DFT results

| crystal | symmetry | case | functional | remark | result |
|---|---|---|---|---|---|
| ScRu2RhGa4 | R-3m | point defect Al_Ga (next to 6 Ga, 3 Rh, 4 Ru and 1 Sc), 1/16 substitution | HSE12s | - | density of states within about 0.4 eV of the Fermi energy 0.232 states/eV per atom |
| Ta8CaPd7 | Amm2 | long dopant–dopant distance | DFT-HSE06 | doubtful: the average over energy may be far from the value at the Fermi level itself, and can even change the other way | density of states within about 0.4 eV of the Fermi energy 0.566 states/eV per atom |
| Sr2ZnGeN | P-1 | neutral Ge vacancy, 30-atom cell | DFT-r2SCAN | - | density of states within about 0.4 eV of the Fermi energy 0.188 states/eV per atom |
| Pd3Bi2MnO8 | P-1 | point defect Cd_Bi, 1/4 substitution | TM | - | density of states within about 0.4 eV of the Fermi energy 0.095 states/eV per atom; electron spin polarization in an energy window around E_F -7.72 %; net magnetic moment of the simulation cell (spin only) 5.829 μ_B; maximum site-projected spin moment 2.707 μ_B |
| Y3Au2Ag3 | P31m | - | DFT-PBEsol | - | density of states within about 0.4 eV of the Fermi energy 0.644 states/eV per atom |
| Ni2Ge | P63/mmc | - | LDA (VWN) | - | density of states within about 0.4 eV of the Fermi energy 0.567 states/eV per atom |
| Nb5Bi | C2/m | point defect Sn_Bi, 1/4 substitution | DFT-HSE06 | - | density of states within about 0.4 eV of the Fermi energy 0.590 states/eV per atom |
| TiNiGe | P-62m | point defect Zn_Ni, doped with 11.1% zinc | DFT-r2SCAN | doubtful: the average over energy may be far from the value at the Fermi level itself, and can even change the other way | density of states within about 0.4 eV of the Fermi energy 0.622 states/eV per atom |
| SrPd4In | F-43m | neutral Sr-on-In antisite, 24-atom cell | DFT-HSE06 | - | density of states within about 0.4 eV of the Fermi energy 0.298 states/eV per atom |
| A15 V3Ni | - | point defect Sb_Ni, doped with 25% antimony | rev-vdW-DF2 | - | density of states within about 0.4 eV of the Fermi energy 1.413 states/eV per atom |
| YbNiC2 | Amm2 | neutral Yb vacancy, 32-atom cell | DFT (LDA) | - | density of states within about 0.4 eV of the Fermi energy 3.068 states/eV per atom; electron spin polarization in an energy window around E_F -15.26 %; net magnetic moment of the simulation cell (spin only) 1.165 μ_B; maximum site-projected spin moment 0.165 μ_B |
| NiAs-type IrSn | - | point defect Ca_Sn, doped with 2.78% calcium | DFT-PBEsol | - | density of states within about 0.4 eV of the Fermi energy 0.441 states/eV per atom |
| Sc8C3Se3O | R-3m | neutral point defect N_i, calculated in a cell of 30 atoms | BEEF-vdW | - | density of states within about 0.4 eV of the Fermi energy 0.305 states/eV per atom |
| ZrPtIn5 | P4/mmm | neutral point defect C_i, calculated in a cell of 28 atoms | DFT-HSE06 | - | density of states within about 0.4 eV of the Fermi energy 0.327 states/eV per atom |
| Ca5MgGa2 | Fmmm | neutral point defect V_Ga, calculated in a cell of 32 atoms | DFT-PBEsol | - | density of states within about 0.4 eV of the Fermi energy 0.901 states/eV per atom |
| SrMgPdGe2 | I-4m2 | - | DFT-HSE06 | - | density of states within about 0.4 eV of the Fermi energy 0.289 states/eV per atom |